Computed values

- hexagonal Co (P6_3/mmc, No. 194), sheared along [1-100] on the (0001) plane with hydrostatic pressure held at 8 GPa, remaining stresses relaxed, stress and strain referenced to the hydrostatically compressed crystal: PBEsol cell magnetic moment M_tot (2 atoms, 0% shear strain) 3.1 μB, cell magnetic moment M_tot (2 atoms, 1.4% shear strain) 3.1 μB, cell magnetic moment M_tot (2 atoms, 3.5% shear strain) 3.1 μB, cell magnetic moment M_tot (2 atoms, 7% shear strain) 3.11 μB, cell magnetic moment M_tot (2 atoms, 8.8% shear strain) 3.12 μB, cell magnetic moment M_tot (2 atoms, 9.6% shear strain) 3.12 μB